Formula	System	Functional	Remark	Result
zinc blende AlN with Sr on 12.5% of the cation sites and Si on 12.5% of the cation sites	stress-free, one quasi-random Al36Sr6Si6N48 cell	r2SCAN+rVV10	-	effective coordination of Al atoms 3.9; average length of bonds to Al 1.904 Å; effective coordination of Si atoms 3.8; average length of bonds to Si 1.777 Å; effective coordination of Sr atoms 4.0; average length of bonds to Sr 2.357 Å
rs-Al<sub>0.75</sub>Sc<sub>0.25</sub>N with 4.17 cation% Ca and 4.17 cation% Si	fully relaxed, single Al<sub>32</sub>Sc<sub>12</sub>Si<sub>2</sub>Ca<sub>2</sub>N<sub>48</sub> SQS	r2SCAN+rVV10	-	effective coordination of Al atoms 5.8; average length of bonds to Al 2.059 Å; effective coordination of Sc atoms 5.9; average length of bonds to Sc 2.163 Å; effective coordination of Ca atoms 5.9; average length of bonds to Ca 2.255 Å
layered hexagonal (held flat) Al0.75Sc0.25N with As on 2.08% of the anion sites	stress-free, one quasi-random Al36Sc12N47As cell	r2SCAN+rVV10	-	effective coordination of Al atoms 4.4; average length of bonds to Al 1.962 Å; effective coordination of Sc atoms 4.7; average length of bonds to Sc 2.113 Å; effective coordination of N atoms 4.4; average length of bonds to N 1.992 Å
rock salt AlN with Ga on 8.33% of the cation sites and Y on 8.33% of the cation sites	stress-free, one quasi-random Al40Ga4Y4N48 cell	r2SCAN+rVV10	-	effective coordination of Al atoms 5.8; average length of bonds to Al 2.044 Å; effective coordination of Y atoms 6.0; average length of bonds to Y 2.234 Å; effective coordination of Ga atoms 5.7; average length of bonds to Ga 2.081 Å
aluminum- and vanadium-doped TiO<sub>2</sub> anatase (1 Al and 1 V in place of titanium in 16 formula units)	most stable configuration found, stress-free, Pm symmetry	r2SCAN+rVV10	not checked against measurements	Al-site ECoN 5.9; Δr<sub>max</sub>(Al) from the ideal site 0.04 Å; mean V–X distance (X = bonded atom) 1.853 Å; shortest V–ligand distance 1.738 Å; V-site ECoN 5.6; Δr<sub>max</sub>(V) from the ideal site 0.15 Å
planar-constrained hexagonal h-AlN with 16.7% of the cations replaced by Mg and 16.7% by Hf	in-plane lattice fixed to that of wurtzite (0001) at 0% biaxial strain, one Al<sub>32</sub>Mg<sub>8</sub>Hf<sub>8</sub>N<sub>48</sub> special quasirandom structure	r2SCAN+rVV10	-	effective coordination of Al atoms 3.5; average length of bonds to Al 1.850 Å; effective coordination of Mg atoms 4.0; average length of bonds to Mg 1.997 Å; effective coordination of Hf atoms 4.3; average length of bonds to Hf 2.029 Å
planar-constrained hexagonal h-AlN with 8.33% of the cations replaced by Mg and 8.33% by Hf	in-plane lattice fixed to that of wurtzite (0001) at +2% biaxial strain, one Al<sub>40</sub>Mg<sub>4</sub>Hf<sub>4</sub>N<sub>48</sub> special quasirandom structure	r2SCAN+rVV10	-	effective coordination of Al atoms 3.9; average length of bonds to Al 1.885 Å; effective coordination of Mg atoms 4.5; average length of bonds to Mg 2.030 Å; effective coordination of Hf atoms 4.5; average length of bonds to Hf 2.038 Å
rs-AlN with 4.17 cation% Zn and 4.17 cation% Sn	fully relaxed, single Al<sub>44</sub>Zn<sub>2</sub>Sn<sub>2</sub>N<sub>48</sub> SQS	r2SCAN+rVV10	-	effective coordination of Al atoms 5.9; average length of bonds to Al 2.027 Å; effective coordination of Sn atoms 6.0; average length of bonds to Sn 2.110 Å; effective coordination of Zn atoms 5.9; average length of bonds to Zn 2.134 Å